DFT results

C20H32CoN10O8 (P-1, No. 2) by r²SCAN+rVV10 => ΔEf -0.23 eV/atom
barium manganese zirconium sulfide (Ba2MnZrS5) (Cmc2_1, No. 36) by r²SCAN+rVV10 => ΔEf -1.98 eV/atom
silver copper fluoride (Ag2Cu2F7) (Fd-3m, No. 227) by r²SCAN => ΔEf -1.59 eV/atom
PoSeS (P2_1/m, No. 11) by r²SCAN+rVV10 => ΔEf -0.10 eV/atom
CaAu2Sn2 intermetallic (C2/m, No. 12) by r²SCAN => ΔEf -0.50 eV/atom
yttrium platinum arsenide (YPt3As) (I4mm, No. 107) by r²SCAN => ΔEf -0.92 eV/atom
CeYH2Br4 (P-6m2, No. 187) by r²SCAN+rVV10 => ΔEf -1.74 eV/atom
Y3PdPt8 (R3m) by r²SCAN => ΔEf -1.01 eV/atom
Sc2MgIn9 intermetallic (P4/mmm, No. 123) by r²SCAN => ΔEf -0.26 eV/atom
silicon(IV) selenide (Cmc2_1, No. 36) by r²SCAN+rVV10 => ΔEf -0.45 eV/atom; vs observed: SiSe2 (phase not stated): formation enthalpy -177.6 kJ/mol, or -0.6136 eV/atom (single crystal, 298.15 K, fluorine combustion calorimetry)
CsNaPbO3 (Cmcm) by r²SCAN => ΔEf -1.39 eV/atom
Rb2GeBr4 (I4/mmm, No. 139) by r²SCAN+rVV10 => ΔEf -1.40 eV/atom